BiIn2Mg2 in P-1, no. 2 | r2SCAN+rVV10 | abs(CQ) for In: 127 MHz | highest In NQR frequency: 21.2 MHz | electric field gradient (EFG) Vzz at bismuth nuclei: 35.8 ×10²¹ V/m² | Bi-site field-gradient asymmetry parameter: 0.25 | abs(CQ) for Bi: 365 MHz | highest Bi NQR frequency: 60.6 MHz
HfMgSc2 in P4/mmm, no. 123 | r²SCAN | abs(CQ) for Mg: 1.54 MHz | highest Mg NQR frequency: 0.462 MHz | electric field gradient (EFG) Vzz at hafnium nuclei: 10.8 ×10²¹ V/m² | Hf-site field-gradient asymmetry parameter: 0.00 | abs(CQ) for Hf: 879 MHz | highest Hf NQR frequency: 188 MHz
TaZrInO6 in P-31c, no. 163 | r²SCAN | abs(CQ) for Zr: 32.7 MHz | highest Zr NQR frequency: 9.82 MHz | electric field gradient (EFG) Vzz at tantalum nuclei: 13.8 ×10²¹ V/m² | Ta-site field-gradient asymmetry parameter: 0.00 | abs(CQ) for Ta: 1060 MHz | highest Ta NQR frequency: 227 MHz
Nb2S2IBr in Imm2, no. 44 | r2SCAN+rVV10 | abs(CQ) for Br: 95.6 MHz | highest Br NQR frequency: 47.8 MHz
K2RbOBr in P4/mmm, no. 123 | r2SCAN+rVV10 | abs(CQ) for K: 14.6 MHz | highest K NQR frequency: 7.32 MHz | electric field gradient (EFG) Vzz at oxygen nuclei: -0.65 ×10²¹ V/m² | O-site field-gradient asymmetry parameter: 0.00 | abs(CQ) for O: 0.401 MHz | highest O NQR frequency: 0.120 MHz
ScHfCo in C2/m | r²SCAN | abs(CQ) for Hf: 665 MHz | highest Hf NQR frequency: 141 MHz | electric field gradient (EFG) Vzz at cobalt nuclei: -4.82 ×10²¹ V/m² | Co-site field-gradient asymmetry parameter: 0.75 | abs(CQ) for Co: 49.0 MHz | highest Co NQR frequency: 9.87 MHz
Nb2TaSi2 in P4/mbm, no. 127 | r²SCAN | abs(CQ) for Nb: 20.1 MHz | highest Nb NQR frequency: 3.33 MHz | electric field gradient (EFG) Vzz at silicon nuclei: 1.56 ×10²¹ V/m² | Si-site field-gradient asymmetry parameter: 0.91
Zn3MgCsP3 in Pmm2, no. 25 | r²SCAN | abs(CQ) for Mg: 7.06 MHz | highest Mg NQR frequency: 2.02 MHz
BaMo2P3O12 in R-3c, no. 167 | r2SCAN+U | abs(CQ) for Mo: 3.31 MHz | highest Mo NQR frequency: 0.953 MHz | electric field gradient (EFG) Vzz at phosphorus nuclei: -0.70 ×10²¹ V/m² | P-site field-gradient asymmetry parameter: 0.52
C10H10Cl2Cr2N2O6 in P2_1/c, no. 14 | r2SCAN+rVV10 | abs(CQ) for Cr: 26.6 MHz | highest Cr NQR frequency: 13.3 MHz | electric field gradient (EFG) Vzz at chlorine nuclei: 15.0 ×10²¹ V/m² | Cl-site field-gradient asymmetry parameter: 0.08 | abs(CQ) for Cl: 29.6 MHz | highest Cl NQR frequency: 14.8 MHz
InBiSeS2 in P2_1/m, no. 11 | r2SCAN+rVV10 | abs(CQ) for In: 103 MHz | highest In NQR frequency: 15.8 MHz | electric field gradient (EFG) Vzz at selenium nuclei: 2.57 ×10²¹ V/m² | Se-site field-gradient asymmetry parameter: 0.07
InLiSiF6 in P312, no. 149 | r²SCAN | abs(CQ) for In: 66.0 MHz | highest In NQR frequency: 11.0 MHz | electric field gradient (EFG) Vzz at silicon nuclei: 0.096 ×10²¹ V/m² | Si-site field-gradient asymmetry parameter: 0.00 | electric field gradient (EFG) Vzz at fluorine nuclei: 11.5 ×10²¹ V/m² | F-site field-gradient asymmetry parameter: 0.19
Al3In2RhY3 in P-62m, no. 189 | r²SCAN | abs(CQ) for In: 249 MHz | highest In NQR frequency: 41.6 MHz | electric field gradient (EFG) Vzz at aluminum nuclei: -2.08 ×10²¹ V/m² | Al-site field-gradient asymmetry parameter: 0.04 | abs(CQ) for Al: 7.39 MHz | highest Al NQR frequency: 2.22 MHz
WTiNiO6 in P-31c, no. 163 | r2SCAN+U | abs(CQ) for O: 2.12 MHz | highest O NQR frequency: 0.592 MHz
PdCaBN in P4/nmm, no. 129 | r²SCAN | abs(CQ) for B: 2.73 MHz | highest B NQR frequency: 1.36 MHz | electric field gradient (EFG) Vzz at nitrogen nuclei: -3.86 ×10²¹ V/m² | N-site field-gradient asymmetry parameter: 0.00 | abs(CQ) for N: 1.91 MHz | highest N NQR frequency: 1.43 MHz
PdCo2Te6 in P-31m, no. 162 | r2SCAN+rVV10 | abs(CQ) for Pd: 19.5 MHz | highest Pd NQR frequency: 5.86 MHz | electric field gradient (EFG) Vzz at tellurium nuclei: 15.9 ×10²¹ V/m² | Te-site field-gradient asymmetry parameter: 0.44
TiZr8Hf2 in C2/m, no. 12 | r²SCAN | abs(CQ) for Ti: 15.0 MHz | highest Ti NQR frequency: 3.20 MHz
In2Mg9Ba in I4_1/amd, no. 141 | r²SCAN | abs(CQ) for In: 94.8 MHz | highest In NQR frequency: 15.5 MHz
Al2Cu3Mg2 in R-3m, no. 166 | r²SCAN | abs(CQ) for Al: 3.70 MHz | highest Al NQR frequency: 1.11 MHz
PdRh2ScB in P4/mmm, no. 123 | r²SCAN | abs(CQ) for B: 0.364 MHz | highest B NQR frequency: 0.182 MHz
Au3Pd3Zr in P6_3/m, no. 176 | r²SCAN | abs(CQ) for Pd: 89.5 MHz | highest Pd NQR frequency: 26.4 MHz
Pt2ZnNa2O6 in C2/m, no. 12 | r²SCAN | abs(CQ) for Zn: 13.6 MHz | highest Zn NQR frequency: 3.77 MHz
BiLaBa2O6 in C2/m, no. 12 | r²SCAN | abs(CQ) for La: 19.4 MHz | highest La NQR frequency: 4.02 MHz | electric field gradient (EFG) Vzz at bismuth nuclei: -1.61 ×10²¹ V/m² | Bi-site field-gradient asymmetry parameter: 0.51 | abs(CQ) for Bi: 16.4 MHz | highest Bi NQR frequency: 2.68 MHz
WVZn2O6 in P2_1/c, no. 14 | r2SCAN+U | abs(CQ) for V: 7.44 MHz | highest V NQR frequency: 1.48 MHz | electric field gradient (EFG) Vzz at tungsten nuclei: 15.9 ×10²¹ V/m² | W-site field-gradient asymmetry parameter: 0.59